We ran r²SCAN on the H-vacancy pair (Hᵢ–V_Al) in alpha-aluminum(III) oxide (No. 167) (q = -2) and found that its q_Bader(Al) for one atom 2.8 Å from the defect center is 2.51 e, its q_Bader(Al) for one atom 2.9 Å from the defect center is 2.51 e, its average Bader charge of 3 O atoms 3.0 Å from the defect center is -1.68 e, its q_Bader(Al) for one atom 3.0 Å from the defect center is 2.51 e and its q_Bader(Al) for one atom 3.1 Å from the defect center is 2.51 e.

We ran r2SCAN on r2SCAN+rVV10 geometries on a surface Al atom (bonded to 6 Ru and 4 Al, and to B of the adsorbate; level with the adsorbate-free surface's top heavy atom) beside intact adsorbed BH3 on pristine RuAl(110) (adsorbate coverage of 1.00 per nm²) (remark: partly dissociated, with a bond stretched by over 18%) and found that its net Bader charge of the aluminum atom in the ground state is 1.84 e and its Al Bader charge (core-hole state, incl. hole charge) is 0.40 e.